{"compound": "reaction Cu(P(CH3)3)(acac)(g) + 1/2 [Al(N(CH3)2)3]2(g) → Cu(s) + Al(N(CH3)2)2(acac)(g) + P(CH3)3(g) + CH3NCH2(g) + 1/2 H2(g)", "system": "acac: acetylacetonate", "method": "RPBE//rev-vdW-DF2", "remark": "this method missed its lab check, putting depositions too far uphill", "electronic reaction energy [eV]": -0.23, "reaction free energy with each gas at 1 bar (200 °C) [eV]": -1.93, "reaction free energy with each gas at 1 bar (300 °C) [eV]": -2.23, "reaction free energy with each gas at 1 bar (400 °C) [eV]": -2.53}